DFT results

B2 MgAu (Pm-3m) by r²SCAN => formation energy -0.6 eV per atom
Mn2SiTe4 (Pccm) by r2SCANh => computed minimum direct energy gap 2.24 eV, computed E_g (with SOC) 1.77 eV, calculated density 4.47 g/cc, E_compound − E_competing phases 20 meV/atom
Cu20Fe2O13 (C2) by HSE => formation energy -0.6 eV per atom
CaPd4Si2(110) slab (P4_2/mnm) by r²SCAN => surface energy 1.4 J m-2